Computed values

tetragonal zinc diarsenide (I4₁22) was studied in PET-OMat-S (machine-learned potential), where its E − E(P3̄m1) equals -149.2 meV/atom. cubic nickel(IV) oxide (Fm3̄m) was studied in RPA@r2SCAN, where its E − E(P3̄m1) equals 472.8 meV/atom. Within HSE06+D3(BJ), hexagonal SbS (P6₃mc) (remark: doubtful: it includes the strain energy of another functional's geometry) is found to have an E − E(P3̄m1) of 556.3 meV/atom. cubic PdAuAl₂ (Fm3̄m) was studied in HSE06 (remark: doubtful: it includes the strain energy of another functional's geometry), where its E − E(P3̄m1) equals -114.4 meV/atom.